Simulation summary

Q: What does DFT-PBE give for the tetragonal ordered Hf0.5Ti0.5O2 (001) surface [P-421m] (6.2 Å thick film)?
A: The electron affinity χ is 3.94 eV.

Task: estimate the HSE06@PBE result for the monoclinic KO3Cl (010) surface (8.4 Å thick film).
Answer: electron affinity χ 0.97 eV

Q: What does DFT-PBEsol give for a free-standing 2D crystal of BaSnPCl (remark: doubtful)?
A: The electron affinity χ is 3.77 eV.

Q: What does DFT-PBE give for the orthorhombic PbSnO2 (110) surface [Imma] (3.9 Å thick film)?
A: The electron affinity χ is 3.36 eV.

Task: estimate the DFT-r2SCAN result for the monoclinic Sc3InAlN5 (010) surface [Cm] (8.9 Å thick film).
Answer: electron affinity χ 2.21 eV

In experiments on TiO2 (rutile, P42/mnm), the electron affinity is 4 eV (single crystal, derived from Au barrier height, assuming effective mass 9 m0, Au Schottky barrier).
Q: What does DFT-PBE give for the titania-II (010) surface [Pbcn] (11.2 Å thick film)?
A: The electron affinity χ is 4.50 eV.

Task: estimate the DFT-r2SCAN result for the (100) surface of GeSc2Se2Te2 [Imm2] (8.3 Å film).
Answer: electron affinity χ 3.96 eV

Task: estimate the PBE+D3(BJ) result for the orthorhombic ordered Sn0.5Si0.5O2 (100) surface [Pmn21] (8.9 Å thick film).
Answer: electron affinity χ 5.71 eV

Task: estimate the DFT-PBEsol result for the rhombohedral ordered Sc0.5In0.5N (10-10) surface [R-3m] (3.8 Å thick film).
Answer: electron affinity χ 4.00 eV

Task: estimate the DFT-HSE06 result for Ga substituting for Sn (next to 6 Se) in a sheet of Sn2Se3S (1 in 12).
Answer: electron affinity χ 6.40 eV

Task: estimate the DFT-r2SCAN result for the vacancy-ordered double perovskite cesium tin(IV) bromide (111) surface [Fm-3m] (18.7 Å thick film).
Answer: electron affinity χ 4.59 eV

Task: estimate the DFT-r2SCAN result for the monoclinic bismuth(III) oxide (010) surface (8.1 Å thick film).
Answer: electron affinity χ 2.32 eV